Calculations on the reaction FC6H4NH2 → C6H5FN* + H* (by N-H scission) on clean W(110) (10 Pa gas pressure, 1.13 nm² cell) with transition-state theory on optB88-vdW//r2SCAN+rVV10 (remark: r2SCAN+rVV10 missed its lab check on sticking probabilities; assumes that the H is carried off) yield a log10(r_net / s⁻¹) per site at 150 °C, competing reactions neglected of 4.2, a log10(r_net / s⁻¹) per site at 250 °C, competing reactions neglected of 4.3, a log10(r_net / s⁻¹) per site at 350 °C, competing reactions neglected of 4.3 and a log10(r_net / s⁻¹) per site at 450 °C, competing reactions neglected of 4.3.
With transition-state theory on rev-vdW-DF2//r2SCAN+rVV10, we obtain for the reaction [C4H9S]* + Hf(NEtMe)4 → NEtMe* + [C4H9S]Hf(NEtMe)3 (Hf(NEtMe)4 = tetrakis(ethylmethylamido)hafnium) at a full inhibitor layer of butanethiol (bound by BuSH → C4H9S* + ½ H2; 5.7 per nm²) on clean Ru(0001) (10 Pa gas pressure, 1.57 nm² cell) (remark: not checked against measurements; a surface atom is drawn up, over an unknown barrier; an inhibitor lifts off the surface, over an unknown barrier; from a constrained structure, not a true saddle; the final products' energy is unknown; with estimated vibrations) a log10(r_net / s⁻¹) per site at 150 °C, competing reactions neglected of -95.4, a log10(r_net / s⁻¹) per site at 250 °C, competing reactions neglected of -78.5 and a log10(r_net / s⁻¹) per site at 350 °C, competing reactions neglected of -67.0.
Calculations on the reaction [C5HF6O2]* + Mo(CO)6 → [C5HF6O2]Mo(CO)5* + CO at a full inhibitor layer of hexafluoroacetylacetone (enol) (bound by Hhfac + NH2* → C5HO2F6* + NH3; 1.7 per nm²) on amorphous Si3N4 with 4.3 NH2 and 4.3 NH per nm² (1.16 nm² cell, gas at 10 Pa) with transition-state theory on r2SCAN+rVV10 (remark: not checked against measurements; its edge-sharing tetrahedra may be unusually reactive; one patch of a glass that a learned potential made; the slab has a lower form; with estimated vibrations) yield a log10(r_net / s⁻¹) per site at 150 °C, competing reactions neglected of -14.3, a log10(r_net / s⁻¹) per site at 250 °C, competing reactions neglected of -11.7 and a log10(r_net / s⁻¹) per site at 350 °C, competing reactions neglected of -9.8.
With transition-state theory on ωB97M-V//r2SCAN+rVV10, we obtain for the reaction O-H* + HfCp2Me2 → O-Hf(C5H5)2Me* + CH4 (HfCp2Me2 = bis(cyclopentadienyl)dimethylhafnium) at a full inhibitor layer of (dimethylamino)trimethylsilane (bound by SiMe3(NMe2) + H* → SiC3H9* + C2H7N; 2.8 per nm²) on amorphous SiO2 surface bearing 4.1 OH groups per nm² (10 Pa gas pressure, 1.45 nm² cell) (remark: not checked against measurements; an upper limit; from a constrained structure, not a true saddle; one patch of a glass that a learned potential made; the final products' energy is unknown; the slab has a lower form; the true top may be higher; with estimated vibrations) a log10(r_net / s⁻¹) per site at 150 °C, competing reactions neglected of -20.7, a log10(r_net / s⁻¹) per site at 250 °C, competing reactions neglected of -17.1 and a log10(r_net / s⁻¹) per site at 350 °C, competing reactions neglected of -14.7.
With transition-state theory on optB88-vdW//r2SCAN+rVV10, we obtain for the reaction O-[C4H12NSi]* + HfCl4 → O-HfCl3* + [C4H12NSi]Cl at a full inhibitor layer of bis(dimethylamino)dimethylsilane (bound by SiMe2(NMe2)2 + H* → SiC4H12N* + C2H7N; 1.7 per nm²), less one molecule per cell, on amorphous HfO2 surface bearing 6.7 OH groups per nm² (10 Pa gas pressure, 1.19 nm² cell) (remark: not checked against measurements; from a constrained structure, not a true saddle; one patch of a glass that a learned potential made; other bonds change too; with estimated vibrations) a log10(r_net / s⁻¹) per site at 150 °C, competing reactions neglected of -8.3, a log10(r_net / s⁻¹) per site at 250 °C, competing reactions neglected of -4.2 and a log10(r_net / s⁻¹) per site at 350 °C, competing reactions neglected of -1.4.
Calculations on the reaction O-H* + MoF6 → O-MoF5* + HF at a full inhibitor layer of ethanol (bound by EtOH + OH* → C2H5O* + H2O; 5.4 per nm²) on amorphous Al2O3 surface bearing 7.2 OH groups per nm² (10 Pa gas pressure, 1.11 nm² cell) with transition-state theory on HSE06-D3(BJ)//r2SCAN+rVV10 (remark: not checked against measurements; from a constrained structure, not a true saddle; one patch of a glass that a learned potential made; the slab has a lower form; with estimated vibrations) yield a log10(r_net / s⁻¹) per site at 250 °C, competing reactions neglected of -3.0, a log10(r_net / s⁻¹) per site at 400 °C, competing reactions neglected of -2.6 and a log10(r_net / s⁻¹) per site at 550 °C, competing reactions neglected of -2.3.